First-principles data

[DFT (r2SCAN)] Pd3TaTi2SiGe2 (space group Pm): mean distance from Ge to its 9 nearest neighbours = 2.625 Å, mean distance from Si to its 9 nearest neighbours = 2.600 Å